Calculated properties

DFT-r2SCAN run on YPdAs (space group P-62m) finished: density ρ = 7.73 g/cm^3, formation energy ΔE_cp relative to the most competing phases = 13 meV atom⁻¹, atomization energy per atom = 4.99 eV per atom, total DOS at the Fermi energy = 0.11 per eV per atom
DFT-PBE run on LaPtAl4Si2 (space group P4/mmm) finished: ΔE_f = -0.65 eV per atom